Q: What does LAK with a full core hole on r2SCAN geometries give for an O atom (neighbours Zn at 1.99 Å (which has 3 O), Ga at 1.99 Å (5 O), Ga at 2.05 Å (5 O), In at 2.20 Å (6 O); 2.74 Å from the defect) at an O vacancy (charge 0; the missing O was bonded to 1 Ga and 2 Zn; nearest metals Ga at 1.5 Å, Zn at 1.7 Å, Zn at 1.9 Å, Ga at 2.7 Å and Ga at 2.7 Å) in amorphous InGaZnO4 (cooled at 270 K/ps) (1 eV broadening, energy scale calibrated to ZnO's measured peak) (remark: not checked against measurements; a learned potential made the glass; includes a lasting rearrangement of the glass)?
A: The maximum cross-section σ_max of the 1st of 4 O K-edge absorption peaks is 1.48 Mb, the σ_abs at O K-edge peak 2 of 4 is 0.65 Mb, the oxygen K-edge X-ray absorption cross section at peak 3 of 4 is 0.47 Mb and the oxygen K-edge X-ray absorption cross section at peak 4 of 4 is 0.31 Mb.